crystal & space group & theory & CBM effective mass [m0] \\
\hline
La₃AgSiTe₇ & P6₃ & r²SCAN+rVV10 & 0.59 \\
Li₂Ni(CO₃)₂ & P2₁/c & r²SCAN+U & 24.00 \\
K₃ErBi₂Te₆ & C2/m & r²SCAN+rVV10 & 0.43 \\
InGaTeSe & P3m1 & r²SCAN+rVV10 & 0.17 \\
Sr2PbI6 & C2/m & r²SCAN+rVV10 & 0.73 \\
TlZnInS₃ & P2₁/m & r²SCAN+rVV10 & 0.49 \\
C₁₆H₁₀ClCuN₅O & P1̄ & r²SCAN+rVV10 & 2.80 \\
C8H8O2S2 & P-1 & r²SCAN+rVV10 & 3.90 \\
RbTaWO₆ & Imma & r²SCAN & 1.80 \\
SrDyF₅ & C2/c & r²SCAN & 0.83 \\
ZrO₂ & P4/nbm & r²SCAN & 1.40 \\
BaSrPtO₃ & C2/m & r²SCAN & 0.43 \\